Calculated properties

Within HSE06+D3, Al2CTe (#122) is found to have a volume of 17.9 Å3/atom.

The (010) surface of CsK2B6O10Br (Cm) was studied in r²SCAN, where its IP equals 6.53 eV.

K3O (#193) was studied in r2SCAN+rVV10, where its shear modulus equals 2 GPa and its Young's modulus of elasticity equals 5 GPa.

niobium subcarbide (#60) was studied in r²SCAN, where its formation energy from the elements equals -0.57 eV/atom. In experiments on Nb2C (phase not stated), the formation enthalpy is -186.3 kJ/mol, or -0.6436 eV/atom (298 K).

Within r2SCAN+rVV10, ordered MgTe0.2Se0.4S0.4 (#119) is found to have a formation energy from the elements of -1.42 eV/atom.

Within BEEF-vdW, on RPBE's structures, the (111) surface of NiSi2 (Fm-3m) is found to have an adsorption energy ΔE_H calculated with the BEEF-vdW functional of -0.18 eV, a BEEF-vdW-computed energy of adsorption for CO of -0.08 eV and a ΔE_H* − ΔE_CO* (BEEF-vdW) of -0.10 eV.

The (001) facet of Li2SrBr4 (#36) was studied in r²SCAN, where its E_surf equals 0.22 J m⁻².

Within G0W0 with spin-orbit coupling, Rb4PbO4 (#2) is found to have a calculated band gap of 3.97 eV.

Within r²SCAN, KRu4Rh4Ga6Bi2 (#123) is found to have a formation energy from the elements of -0.41 eV/atom.

Ni5Au4Ga6 (#139) was studied in r²SCAN, where its volume equals 13.6 Å3/atom.

Within r²SCAN, CsBaPtAu2 (Cmcm) is found to have a magnetization M of 0.00 Bohr magnetons per atom.

Within r²SCAN, MnReO5 (#2) is found to have a maximum local moment m_max of 3.12 Bohr magnetons, a magnetisation μ0M of 0.00 T and an energy gain of the FM state over the most stable alternative spin configuration of -29 meV per magnetic atom.

The (010) facet of BiNb7Mo4O32 (#1) was studied in r²SCAN, where its E_surf equals 0.68 J m⁻².

Within r²SCAN, TiNi2Cu (#194) is found to have a shear modulus of 40 GPa and a Young's modulus of elasticity of 110 GPa.

Within HSEsol, Na2LiCuTe2 (#115) is found to have a magnetization M of 0.00 Bohr magnetons per atom.

Nb2Cr3Si (P63/mmc) was studied in r²SCAN, where its volume equals 13.7 Å3/atom.

ilmenite sodium niobium oxide was studied in r²SCAN, where its shear modulus equals 44 GPa and its Young's modulus of elasticity equals 112 GPa.

Within r²SCAN, Hf9N10 (#10) is found to have a theoretical density of 12.59 g/cm3, a crystal binding energy relative to isolated atoms of 7.41 eV/atom and a density of states at the Fermi level of 0.262 per eV per atom.

Within PBEsol, CsPd2AlGe (P4/nmm) is found to have a B0 of 8 GPa.

NaB5C (#99) was studied in r²SCAN, where its formation energy from the elements equals -0.18 eV/atom.

CsPdGa2 (#166) was studied in r2SCAN+rVV10, where its shear modulus equals 18 GPa and its Young's modulus of elasticity equals 47 GPa.

Within r²SCAN, Bi3Ta4SbO16 (#13) is found to have a theoretical density of 8.65 g/cm3, an E_hull (compound itself excluded from the hull) of 0 meV atom⁻¹ and a crystal binding energy relative to isolated atoms of 6.04 eV/atom.

Within HSE06, zinc fluorogermanate (#148) is found to have a calculated minimum direct energy gap of 7.31 eV and a calculated band gap including spin-orbit coupling of 7.27 eV.

Ni9Al6Si10 (#44) was studied in r²SCAN, where its formation energy from the elements equals -0.50 eV/atom.